Crystal; Space group; Functional; Remark; Result
MgN6Sr2Zr3; C2/m; r²SCAN; -; reciprocal of the direction-averaged inverse hole effective mass 0.441 m0
K2ScSbS4; P2/m; r2SCAN+rVV10; -; reciprocal of the direction-averaged inverse hole effective mass 0.630 m0
Cd2SSe2TeZn2; P1; GGA-PBEsol; -; "reciprocal of the direction-averaged inverse hole effective mass 0.193 m0; Hill-averaged shear modulus GH 20.94 GPa; E_VRH 55.93 GPa; maximum zone-centre phonon frequency ω_max of the modelled cell 289.8 1/cm; enthalpy of mixing ΔH_mix from the I-4 end members Zn4SSe2Te and Cd4SSe2Te 3.214 meV atom⁻¹; Poisson's ratio (Voigt–Reuss–Hill average) 0.336"
CdPb2S2Se; Cm; GGA-PBEsol; doubtful; reciprocal of the direction-averaged inverse hole effective mass 0.331 m0
AlH6KLiNa; F-43m; DFT-LDA; -; reciprocal of the direction-averaged inverse hole effective mass 0.558 m0
NaAgMgSnS4; I-4; GGA-PBEsol; doubtful; reciprocal of the direction-averaged inverse hole effective mass 0.692 m0
Al2In2SSe3; Cm; rMS-RPBEl; -; reciprocal of the direction-averaged inverse hole effective mass 0.518 m0
Ge2MgO6Zn; C2/c; rMS-RPBEl; doubtful; reciprocal of the direction-averaged inverse hole effective mass 2.777 m0